Simulation summary

We ran DFT-r2SCAN on an O atom (bonded to 2 In and 1 Ga; 3.92 Å from the defect) at an O vacancy holding one H (charge +1; as H on metal; the missing O was bonded to 4 In; nearest metals In at 2.1 Å, In at 2.1 Å, In at 2.4 Å, In at 2.5 Å and Ga at 3.4 Å) in amorphous indium-gallium oxide (2:1 In:Ga) (remark: not checked against measurements; a learned potential made the glass; without the cell's charged background, about 0.2 eV higher per unit of positive charge; with the core hole its sign may differ) and found that its initial-state chemical shift of the O 1s binding energy from its mean in the defect-free film is 0.32 eV and its initial-state O 1s core-level binding energy shift relative to the same atom in the defect-free structure is -0.01 eV. We ran DFT-r2SCAN on an O atom (bonded to 3 In and 1 Ga; 3.47 Å from the defect) at an O vacancy with one H 4.3 Å away (charge -1; as H on metal; the missing O was bonded to 1 In and 2 Ga; the metals nearest to the vacant site are Ga at 1.6 Å, Ga at 1.7 Å, In at 1.8 Å, Ga at 2.7 Å and Ga at 4.2 Å) in amorphous In-Ga oxide (In:Ga = 1:1) (remark: not checked against measurements; a learned potential made the glass; metals trap two of the electrons, and in HSE06 such forms are almost never as stable as charge +1; without the cell's charged background, about 0.2 eV higher per unit of positive charge; with the core hole its sign may differ) and found that its initial-state chemical shift of the O 1s binding energy from its mean in the defect-free film is 0.14 eV and its initial-state O 1s core-level binding energy shift relative to the same atom in the defect-free structure is -0.11 eV. When an O atom (bonded to 4 In; 3.35 Å from the defect) at an O vacancy (charge +2; the missing O was bonded to 2 In and 1 Ga; nearest metals Ga at 2.1 Å, In at 2.5 Å, In at 2.7 Å, In at 3.1 Å and In at 3.2 Å) in amorphous indium-gallium oxide (3:1 In:Ga) is calculated with DFT-r2SCAN (remark: not checked against measurements; a learned potential made the glass; without the cell's charged background, about 0.2 eV higher per unit of positive charge; with the core hole its sign may differ), the initial-state chemical shift of the O 1s binding energy from its mean in the defect-free film is 0.19 eV and the initial-state O 1s core-level binding energy shift relative to the same atom in the defect-free structure is -0.05 eV. We ran DFT-r2SCAN on an O atom (bonded to 1 In and 2 Ga; 3.36 Å from the defect) at interstitial H (charge -1; as a hydroxyl; nearest metals Ga at 2.6 Å, Ga at 2.6 Å, Ga at 2.8 Å, Ga at 2.8 Å and In at 3.0 Å) in amorphous indium-gallium oxide (1:5 In:Ga) (remark: not checked against measurements; a learned potential made the glass; the structure isn't a minimum in HSE06; metals trap two of the electrons, and in HSE06 such forms are almost never as stable as charge +1; includes a lasting rearrangement of the glass; without the cell's charged background, about 0.2 eV higher per unit of positive charge; with the core hole its sign may differ) and found that its initial-state chemical shift of the O 1s binding energy from its mean in the defect-free film is -0.10 eV and its initial-state O 1s core-level binding energy shift relative to the same atom in the defect-free structure is 0.47 eV.